{"formula": "LiCuTa2O6", "sg": "R-3", "case": "2 + 2 superlattice", "xc": "r2SCAN", "E_form [eV per atom]": -2.58}
{"formula": "LaCeCu2Sn2 intermetallic", "sg": "P-3m1, No. 164", "case": "1/1 SL", "xc": "SevenNet-0 (machine-learned potential)", "E_form [eV per atom]": -0.55}
{"formula": "GePd2Si", "sg": "Pmc2_1, No. 26", "case": "1/1 SL", "xc": "optB88-vdW", "remark": "doubtful: it includes the strain energy of another functional's geometry", "E_form [eV per atom]": -0.42}
{"formula": "Pb2GeSi", "sg": "P-4m2", "xc": "PBEsol", "E_form [eV per atom]": 0.35}
{"formula": "hafnium titanium boride (HfTiB2)", "sg": "Pmc2_1, No. 26", "xc": "r²SCAN+rVV10", "remark": "doubtful: it includes the strain energy of another functional's geometry", "E_form [eV per atom]": -0.84}
{"formula": "BInNSb", "sg": "R3m, No. 160", "xc": "PET-OMat-S (machine-learned potential)", "E_form [eV per atom]": 0.10}
{"formula": "As2Nb2P2TaV", "sg": "Pmm2, No. 25", "case": "1/1 SL", "xc": "PBEsol", "E_form [eV per atom]": -0.83}
{"formula": "nickel nitride (Ni3N)", "sg": "P6_322, No. 182", "xc": "PBE", "remark": "doubtful: it includes the strain energy of another functional's geometry", "E_form [eV per atom]": 0.06}
{"formula": "molybdenum tungsten aluminum nitride (MoWAl2N4)", "sg": "P3m1, No. 156", "case": "1/1 SL", "xc": "PBEsol", "E_form [eV per atom]": -0.69}
{"formula": "CdMgP4Si2", "sg": "I-4, No. 82", "xc": "PBEsol", "E_form [eV per atom]": -0.32}
{"formula": "tin sulfide (SnS2)", "case": "freestanding sheet", "xc": "LDA", "remark": "doubtful: it includes the strain energy of another functional's geometry", "E_form [eV per atom]": -0.46}
{"formula": "S3Si2Te", "sg": "C2, No. 5", "xc": "optB88-vdW", "remark": "doubtful: it includes the strain energy of another functional's geometry", "E_form [eV per atom]": -0.62}
{"formula": "Bi2ScAlO6", "sg": "R3", "case": "1 + 1 superlattice", "xc": "PBEsol", "E_form [eV per atom]": -2.33}
{"formula": "indium gallium antimonide (InGaSb2)", "sg": "P3m1, No. 156", "case": "1/1 SL", "xc": "PBEsol+D3(BJ)", "remark": "doubtful: it includes the strain energy of another functional's geometry", "E_form [eV per atom]": 0.00}
{"formula": "ZrRu3C", "sg": "Pm-3m", "xc": "MS2", "remark": "doubtful: it includes the strain energy of another functional's geometry", "E_form [eV per atom]": -0.30}
{"formula": "tantalum tin selenide (TaSnSe4)", "sg": "P2/m, No. 10", "xc": "PBE", "remark": "doubtful: it includes the strain energy of another functional's geometry", "E_form [eV per atom]": -0.53}
{"formula": "GePdPtSi", "sg": "Pm, No. 6", "case": "1/1 SL", "xc": "PBE", "remark": "doubtful: it includes the strain energy of another functional's geometry", "E_form [eV per atom]": -0.53}
{"formula": "Ge4SSe3", "sg": "Pm, No. 6", "xc": "LDA", "remark": "doubtful: it includes the strain energy of another functional's geometry", "E_form [eV per atom]": -0.24}
{"formula": "MnP-type GePd", "sg": "Pnma, No. 62", "xc": "PBEsol", "E_form [eV per atom]": -0.52}
{"formula": "N2NbSeY", "sg": "P-6m2, No. 187", "xc": "PBE", "remark": "doubtful: it includes the strain energy of another functional's geometry", "E_form [eV per atom]": -1.29}
{"formula": "AlAsGaSb", "sg": "Pm, No. 6", "case": "3/3 SL", "xc": "PET-OMat-S (machine-learned potential)", "E_form [eV per atom]": -0.24}
{"formula": "SSe2Sn4Te", "sg": "P4/mmm, No. 123", "case": "3/3 SL", "xc": "PBEsol", "E_form [eV per atom]": -0.42}
{"formula": "tantalum tungsten nitride (TaWN2)", "sg": "P-6m2, No. 187", "xc": "PBEsol", "E_form [eV per atom]": -0.81}
{"formula": "Fe6NiPt intermetallic", "sg": "P4/mmm, No. 123", "case": "2/2 SL", "xc": "PBEsol", "E_form [eV per atom]": 0.01}